At the r2SCAN level, a substitutional antimony impurity at the selenium site (Sb_Se) (site 4 of 4) in beryllium zinc selenide (BeZn3Se4) (R3m, No. 160) (on 1 of 16 sublattice sites) shows a lattice constant a of 3.926 Å, a lattice constant c of 39.01 Å, a mean distance from the doped site to its 4 nearest neighbours of 2.503 Å and a change in volume per atom of 1.530 %. According to r2SCAN, Sb substituting for Si in Sn2Ge5Si (Pmm2) (1 in 4) has a lattice constant a of 4.192 Å, a lattice constant b of 4.198 Å, a lattice constant c of 11.84 Å, a mean distance from the doped site to its 4 nearest neighbours of 2.758 Å and a change in volume per atom of 2.679 %. According to PBEsol, AgIn2AsSe2 (I-4m2, No. 119) has a shear modulus (Hill average) of 17.34 GPa, a Young's modulus (Hill average) of 47.03 GPa, an elastic constant C11 of 84.48 GPa, an elastic constant C12 of 32.30 GPa, an elastic constant C13 of 46.74 GPa and an elastic constant C33 of 68.48 GPa. At the DD-RSH-CAM level, Cs2GeF2Cl4 (I4/mmm, No. 139) shows a calculated band gap of 7.28 eV. At the r2SCAN level, ordered Sr0.5Ca0.5Se2 (P4/nbm, No. 125) shows a shear modulus (Hill average) of 28.81 GPa, a Young's modulus (Hill average) of 71.97 GPa, an elastic constant C11 of 80.49 GPa, an elastic constant C12 of 53.82 GPa, an elastic constant C13 of 20.56 GPa and an elastic constant C33 of 83.38 GPa. According to rev-vdW-DF2, a nanosheet of Cu2TeCl6 (R-3, No. 148) (number of layers: 1) has an ionization energy of 6.16 eV. According to SCAN+rVV10, a substitutional tin impurity at the lead site (Sn_Pb) (8-fold site) in intermetallic Th5Pb4 (P63/mcm, No. 193) (on 1 of 16 sublattice sites) has a density of states within about 0.4 eV of the Fermi level of 0.781 states/eV per atom. According to r2SCAN, a neutral Cu-on-Y antisite in LaYCu2O2Te2 (P4mm) (32-atom cell, from the pure elements) has a defect formation energy of 7.00 eV. At the r2SCAN level, a neutral As interstitial in MoAs (P3m1) (36-atom cell, As-rich) shows a defect formation energy of 5.48 eV. At the r2SCAN level, Sc4PSe2S (P2/m, No. 10) shows a lattice constant a of 6.537 Å, a lattice constant b of 3.771 Å and a lattice constant c of 6.641 Å. At the PBEsol level, a (110)-oriented film of intermetallic TiAuZn2 (~9 Å thick, outermost Zn replaced by Mg) shows a work function of 4.11 eV. At the PBEsol level, a substitutional nickel impurity at the iridium site (Ni_Ir) (site 3 of 4) in vanadium iridium cobalt germanide (V2IrCoGe2) (Pm, No. 6) (on 1 of 8 sublattice sites) shows a substitution energy of 0.45 eV.